First-principles data

DFT-PBEsol predicts that Ti replacing Ta (Ti$_\text{Ta}$) (site 1 of 4) in Ta$_{2}$CN in P$\bar{6}$m2, #187 (Ti doping level: 12.5%) has an average DOS within approximately ±0.4 eV of the Fermi level of 0.533 states/eV per atom, a spin polarization near E$_{F}$ of 1.17 %, a net spin magnetic moment per cell of 0.854 μ_B and a largest atomic spin magnetic moment of 0.450 μ_B.
DFT-r2SCAN gives a neutral Ba vacancy (V$_\text{Ba}$) (next to 1 Ag and 2 Rh) in Ba$_{8}$Rh$_{3}$Ag in R$\bar{3}$m, #166 (24 atoms/cell) an average DOS within approximately ±0.4 eV of the Fermi level of 0.657 states/eV per atom.
HISS predicts that Br substituting for Se (site 1 of 2) in Sc8C3Se4O in R-3m (1 in 8) has an average DOS within approximately ±0.4 eV of the Fermi level of 0.267 states/eV per atom.
DFT-r2SCAN gives ScS in P6$_{3}$/mmc, #194 an average DOS within approximately ±0.4 eV of the Fermi level of 0.416 states/eV per atom.
r2SCAN+rVV10 gives a neutral Se vacancy (V$_\text{Se}$) (site 2 of 3) in PdNb$_{2}$Se$_{6}$ in C2/m, #12 (27 atoms/cell) an average DOS within approximately ±0.4 eV of the Fermi level of 0.236 states/eV per atom.
r2SCAN+SOC gives TaNbMo$_{6}$ in P4/mmm, #123 an average DOS within approximately ±0.4 eV of the Fermi level of 0.492 states/eV per atom.
DFT-HSE06 gives TaRuPtPd in Pmmm, #47 an average DOS within approximately ±0.4 eV of the Fermi level of 0.447 states/eV per atom.
DFT-PBEsol gives Ni$_{2}$Ge in P6$_{3}$/mmc, #194 an average DOS within approximately ±0.4 eV of the Fermi level of 0.567 states/eV per atom.
DFT (LDA) predicts that Ge replacing In (Ge$_\text{In}$) in Zr$_{5}$In$_{2}$Sn in I4/mcm, #140 (1 out of 8) has an average DOS within approximately ±0.4 eV of the Fermi level of 1.111 states/eV per atom.
r2SCAN-L gives Ge substituting for Al (next to 6 Al, 3 Mo and 3 Nb) in NbMo3Al2C2 in P3m1 (1 in 8) an average DOS within approximately ±0.4 eV of the Fermi level of 0.566 states/eV per atom.
rVV10 predicts that a neutral Y-on-Al antisite in YCu3Al2 in P6/mmm (54-atom cell) has an average DOS within approximately ±0.4 eV of the Fermi level of 0.454 states/eV per atom.
r2SCAN+D3(BJ) predicts that Hf$_{2}$CN in I4$_{1}$/amd, #141 has an average DOS within approximately ±0.4 eV of the Fermi level of 0.207 states/eV per atom.